[PBEsol+DMFT] TaMoTiO6 [P-31c, #163], +3% uniaxial strain along [11-20]: largest persistent d-electron local moment in the paramagnet = 2.762 μB, maximum instantaneous local moment of a d shell = 2.939 μB
[r2SCAN] Sn2GeTeSe3 [P1, #1], P1 order with 46% unlike pairs: DOS near E_F (about ±0.4 eV) = 0.326 states/eV per atom, relative energy vs. Cm ordering = -9.999 meV atom⁻¹
[rVV10] C5H3ClN2O2 [P1], at 2 GPa (remark: without LO-TO splitting): ω_max(Γ) = 3155 cm⁻¹
[r2SCAN] Na4Si3Ge [Pmm2, #25]: longest Na bond length in the first coordination shell = 3.822 Å
[HSE06] HgPb2Se2Cl2 [C2/m, #12], on the lattice of Pb2HgS2Cl2: calculated E_g (direct) = 2.615 eV
[r²SCAN+D3(BJ)] Pt4NbSe8Te2 [P3m1, #156]: calculated band-gap energy = 0.00 eV
[HSE06+D3(BJ)] C26H12Se8 [P-1, #2] (remark: doubtful: it includes the strain energy of another functional's geometry): formation energy = 0.24 eV per atom
[WC] cubic calcium metasilicate perovskite, -1.5% biaxial strain in the (001) plane: hole effective mass (harmonic mean over directions) = 0.866 m0, strain energy E_s = 5.494 meV atom⁻¹, mean in-plane normal stress in the tension-positive convention = -6.525 GPa